r2SCAN meta-GGA run on Y9Fe4Ni2 in P-1, (111) surface finished: surface energy = 1.11 J m⁻²
r2SCAN meta-GGA run on TiHf₂N₄ in P4₁22 finished: density ρ = 8.84 g/cm^3, energy above the convex hull of competing phases = 71 meV per atom, cohesion energy = 6.97 eV per atom
r2SCAN meta-GGA run on thorium monocarbide in P6₃/mmc finished: density ρ = 10.67 g/cm^3, energy above the convex hull of competing phases = 331 meV per atom, cohesion energy = 6.86 eV per atom, N(EF) = 0.53 per eV per atom [measured: ThC (Fm-3m): cohesive energy 1435 kJ/mol (heats of formation); ThC (NaCl type, Fm-3m): density 10.67 g/cm³ (X-ray density)]
evGW0 from r2SCAN run on YInB₂O₆ in R3̄ finished: minimum direct band gap (evGW0) = 7.52 eV
r2SCAN meta-GGA run on ZrPdB in Cmmm finished: formation energy = -0.68 eV per atom
r2SCAN meta-GGA run on P₂SeS₄ in C2 finished: formation energy = -0.15 eV per atom
r2SCAN meta-GGA run on tungsten monoboride in I4₁/amd finished: formation energy = 0.83 eV per atom [measured: WB (α, tetragonal Bg α-MoB-type, I41/amd): formation enthalpy -63 kJ/mol (298 K)]
r2SCAN meta-GGA run on ZnSr₄O₅ in Pnma finished: net spin moment = 0.00 μ_B/atom